First-principles data

Calculations on AgCuInCl₆ [C2] with r2SCAN shifted to the HSE06 gap yield an index of refraction for b-polarized light (589 nm) of 2.40, a refractive index at 589 nm for light polarized almost perpendicular to the bc plane of 2.65 and a RI at 589 nm (8° from the c axis) of 2.86.
Calculations on C₁₈H₁₆CuNa₂O₁₆ [P1̄] with r2SCAN+rVV10 shifted to the HSE06 gap yield an index of refraction at 7° to the b-axis for a wavelength of 589 nm of 1.56, a RI at 589 nm (vibration direction 29° from a) of 1.80 and a RI at 589 nm (19° from the c axis) of 1.89.